Calculated properties

## amorphous In-Zn oxide (In:Zn = 1:1), O atom (neighbours Zn at 1.91 Å (which has 4 O), In at 2.15 Å (5 O), In at 2.19 Å (6 O), In at 2.20 Å (6 O)), defect-free, quenched sample 3, 1 eV broadening, energy scale calibrated to ZnO's measured peak
r2SCAN with half a core hole results
remark: not checked against measurements; a learned potential made the glass
peak cross-section of the O K-edge absorption (1st of 2 peaks): 1.03 Mb
peak cross-section of the O K-edge absorption (2nd of 2 peaks): 1.15 Mb

## SiN(CH$_3$)$_2$ adsorbed at the Ni-terminated (100) face of δ-Ni$_2$Si, with axes b < a < c
RPBE//rev-vdW-DF2 results
remark: the same calculation in rev-vdW-DF2 missed its lab check
formation energy (against CH4(g), NH3(g), SiH4(g) and H2(g)): 1.40 eV